Q: What does vdW-DF-cx give for 1T-NbSe2 (remark: without LO-TO splitting)?
A: The highest zone-center phonon is 304 cm-1.

Q: What does PET-OMat-S (machine-learned potential) give for ordered Sn0.125Ge0.25Si0.625 in Pmm2, No. 25 (ε_biax = -1.2% in the (100) plane) (remark: without LO-TO splitting)?
A: The highest zone-center phonon is 466 cm-1.

Task: estimate the SevenNet-l3i5 (machine-learned potential) result for ZrV4W in F-43m, No. 216 (remark: without LO-TO splitting).
Answer: highest zone-center phonon 278 cm-1

Task: estimate the r²SCAN result for Ag2HgBr2I2 in P1 (+1.5% biaxial strain in the (010) plane, other dimensions held) (remark: without LO-TO splitting).
Answer: highest zone-center phonon 139 cm-1

Q: What does PBEsol give for ordered Ta0.5Nb0.5W2 in P-3m1, No. 164 (remark: without LO-TO splitting)?
A: The highest zone-center phonon is 263 cm-1.

Q: What does PET-OMAD-S (machine-learned potential) give for MgCoGe in P4/nmm, No. 129 (ε_biax = +0.75% in the (001) plane) (remark: without LO-TO splitting)?
A: The highest zone-center phonon is 288 cm-1.

Task: estimate the vdW-DF3-opt2 result for BSi2As in I-42d (at 3 GPa) (remark: without LO-TO splitting).
Answer: highest zone-center phonon 755 cm-1

Task: estimate the r²SCAN result for BeHgZnS3 in Imm2, No. 44 (ε_biax = -0.75% in the (100) plane) (remark: without LO-TO splitting).
Answer: highest zone-center phonon 543 cm-1